Within PET-OMAD-S (machine-learned potential), Au substituting for Pt in NiAs-type PtSb (P63/mmc) (1 in 16) is found to have a substitution energy of 0.82 eV.
The point defect P_{As} (site 1 of 2) in monoclinic Ga₂Al₂As₃Sb (C2) (sublattice concentration 1/12) was studied in PBE+D3(BJ) (remark: doubtful: it includes the strain energy of another functional's geometry), where its substitution energy equals -0.22 eV.